* CdS3Se3Zn5 [Cm], boron replacing zinc (site 3 of 5), substituted fraction x = 1/15: optPBE-vdW (remark: doubtful: it includes the strain energy of another functional's geometry) substitution energy E_sub 3.20 eV
* HfAuIn [F-43m], Ag substituting for Au, 1 in 16: DFT (r2SCAN) substitution energy E_sub 1.47 eV
* AuCa3Ge2Sn3 [P31m], scandium replacing calcium, substituted fraction x = 1/9: hybrid DFT (HSE06) substitution energy E_sub 0.35 eV
* NaMg2AlS4 [I-42m], Si substituting for Al, 1 in 8: N12 (remark: doubtful: it includes the strain energy of another functional's geometry) substitution energy E_sub 3.07 eV
* CoAgCu5 [P1], Fe substituting for Cu (next to 1 Ag, 1 Co and 10 Cu), 1 in 20: WC (remark: doubtful: it includes the strain energy of another functional's geometry) substitution energy E_sub 0.71 eV
* O4Sc2Zn [R3m], fluorine replacing oxygen (site 2 of 4), substituted fraction x = 1/16: r²SCAN+rVV10 substitution energy E_sub 1.70 eV
* MgYPd2 [P4/mmm], Pb substituting for Mg, 1 in 8: mBEEF (remark: doubtful: it includes the strain energy of another functional's geometry) substitution energy E_sub 0.94 eV
* GaHf2N [R-3m], zirconium replacing hafnium, substituted fraction x = 1/14: optB88-vdW (remark: doubtful: it includes the strain energy of another functional's geometry) substitution energy E_sub -0.06 eV
* scheelite-type barium tungstate, nickel replacing tungsten, substituted fraction x = 1/8: DFT (r2SCAN) substitution energy E_sub 11.01 eV
* V4Co5Sb5 [I-4], Zr substituting for V, 1 in 8: hybrid DFT (HSE06) substitution energy E_sub -0.25 eV
* AtFPb, germanium replacing lead in a sheet, substituted fraction x = 1/8: DFT (PBEsol) substitution energy E_sub 1.24 eV
* Sc2SiTe [R-3m], P substituting for Si, 1 in 7: DFT-LDA (remark: doubtful: it includes the strain energy of another functional's geometry) substitution energy E_sub -2.15 eV
* Pb3S4Se2Sn3 [P-1], gold replacing tin (next to 3 S and 3 Se), substituted fraction x = 1/9: hybrid DFT (HSE06) (remark: doubtful: it includes the strain energy of another functional's geometry) substitution energy E_sub 1.07 eV
* CaO4Y2 [Cmcm], hafnium replacing yttrium, substituted fraction x = 1/8: DFT (PBEsol) substitution energy E_sub 0.91 eV
* N2ScZr [R-3m], oxygen replacing nitrogen, substituted fraction x = 1/14: SevenNet-0 (machine-learned potential) substitution energy E_sub -2.08 eV
* Ni2AuSn [I4/mmm], As substituting for Sn, 1 in 8: hybrid DFT (HSE06) (remark: doubtful) substitution energy E_sub 0.57 eV
* Ta2VFe3 [R-3m], Mn substituting for V, 1 in 4: DFT (r2SCAN) (remark: doubtful) substitution energy E_sub 0.20 eV
* HfInMg2 [P4/mmm], niobium replacing hafnium, substituted fraction x = 1/8: SevenNet-0 (machine-learned potential) substitution energy E_sub 0.77 eV
* Cu4Pd [C2/m], nickel replacing palladium, substituted fraction x = 1/6: MACE-MPA-0 (machine-learned potential) substitution energy E_sub 0.48 eV
* thortveitite-type indium disilicate, gold replacing indium, substituted fraction x = 1/6: DFT (PBEsol) (remark: doubtful: two programs disagree under PBEsol) substitution energy E_sub 5.59 eV
* A15 AuV3, sodium replacing gold, substituted fraction x = 1/8: DFT (PBEsol) substitution energy E_sub 4.49 eV
* CaCrF6 [R-3], zinc replacing calcium, substituted fraction x = 1/4: DFT (r2SCAN) substitution energy E_sub 5.33 eV
* Ruddlesden–Popper O7Sr3Ti2 [I4/mmm], cobalt replacing titanium, substituted fraction x = 1/4: GAM substitution energy E_sub 7.51 eV
* In7Sn2 [P-31m], lead replacing tin, substituted fraction x = 1/6: r²SCAN+SOC (remark: doubtful: it includes the strain energy of another functional's geometry) substitution energy E_sub -0.14 eV
* CoNiSi4 [Pmmn], ruthenium replacing cobalt, substituted fraction x = 1/4: rSCAN (remark: doubtful: it includes the strain energy of another functional's geometry) substitution energy E_sub 0.56 eV
* Co2Mo2Ni3Si8 [R3m], arsenic replacing silicon (site 6 of 8), substituted fraction x = 1/24: DFT (r2SCAN) substitution energy E_sub 0.35 eV
* Hf6InN [R-3], phosphorus replacing nitrogen, substituted fraction x = 1/4: DFT (PBEsol) substitution energy E_sub 2.40 eV
* HgTe2Zn [Pmn21], selenium replacing tellurium (next to 3 Hg and 1 Zn), substituted fraction x = 1/16: r²SCAN+rVV10 substitution energy E_sub -0.25 eV
* Mg2CdZnS4 [I-42m], Ag substituting for Cd, 1 in 5: r²SCAN+D3(BJ)-ATM substitution energy E_sub 2.43 eV
* AgCa2 [I4/mmm], magnesium replacing silver, substituted fraction x = 1/9: PET-OMat-S (machine-learned potential) substitution energy E_sub 0.65 eV
* Al2CoFe [P4/mmm], platinum replacing cobalt, substituted fraction x = 1/8: rev-vdW-DF2 (remark: doubtful: it includes the strain energy of another functional's geometry) substitution energy E_sub -0.87 eV
* BaCu2O2 [I41/amd], arsenic replacing oxygen, substituted fraction x = 1/12: DFT (r2SCAN) substitution energy E_sub 3.84 eV